Calculated properties

cubic MnPtNi6 (space group Fm-3m, No. 225) by PET-OMat-S (machine-learned potential) => K_0 199 GPa